formula	space group	functional	direction-averaged hole mass m_h (harmonic mean) [m₀]
tetragonal RbAgCl2 (rubidium silver chloride)	P4/nmm	mBJ	2.598
triclinic Hf2Nb3V3S12 (hafnium niobium vanadium sulfide)	P1	LDA	4.277